DFT results

Task: estimate the HSE06 hybrid DFT result for Be on Al's site next to Ge on Al's site in wurtzite AlN in P63mc (in its lowest form at each charge) (remark: not checked against measurements).
Answer: lowest eigenvalue of the elastic dipole tensor in charge state 0 (positive for lattice expansion) -5.9 eV, middle principal value of the elastic dipole tensor P_ij at q = 0 (positive = expands the crystal) -5.5 eV and maximum eigenvalue of the elastic dipole tensor P_ij for q = 0 (positive = expansive) -4.7 eV

Task: estimate the HSE06 hybrid DFT result for La on Hf's site next to W on Hf's site in monoclinic HfO2 in P21/c (in its lowest form at each charge) (remark: not checked against measurements).
Answer: P_min (q = +1, E_F at VBM), lowest principal value of the elastic dipole tensor P_ij (P > 0 for expansion) 6.5 eV, P_2 (principal elastic dipole components ordered P_1 ≤ P_2 ≤ P_3, positive = expansive), q = +1, E_F = E_VBM 14.9 eV and most positive principal value of the elastic dipole tensor for charge state +1, Fermi level pinned at the VBM (positive for an expansive defect) 17.6 eV

Q: What does r2SCAN meta-GGA give for the complex formed by N incorporated on the O sublattice and Si incorporated on the Al sublattice in rhombohedral perovskite AlLaO3 (most stable geometry for each charge state) (remark: rough, as the host's stress is far from linear; not checked against measurements)?
A: The P_min (q = +4, E_F at VBM), lowest principal value of the elastic dipole tensor P_ij (P > 0 for expansion) is 7.8 eV, the P_2 (principal elastic dipole components ordered P_1 ≤ P_2 ≤ P_3, positive = expansive), q = +4, E_F = E_VBM is 16.1 eV and the most positive principal value of the elastic dipole tensor for charge state +4, Fermi level pinned at the VBM (positive for an expansive defect) is 33.3 eV.

Task: estimate the HSE06 hybrid DFT result for Al on Si's site next to Al on Si's site in 3C-SiC in F-43m (in its lowest form at each charge) (remark: not checked against measurements).
Answer: P_min (q = -1, E_F at VBM), lowest principal value of the elastic dipole tensor P_ij (P > 0 for expansion) 4.1 eV, P_2 (principal elastic dipole components ordered P_1 ≤ P_2 ≤ P_3, positive = expansive), q = -1, E_F = E_VBM 14.1 eV and most positive principal value of the elastic dipole tensor for charge state -1, Fermi level pinned at the VBM (positive for an expansive defect) 14.3 eV